At the r2SCAN meta-GGA level, ordered KAlSe0.5S0.5Te (C2, #5) (remark: doubtful: the cell and its end members may not have kept one structure) shows an energy of mixing from KAlSTe and KAlSeTe in the I212121 structure of -1.147 meV/atom.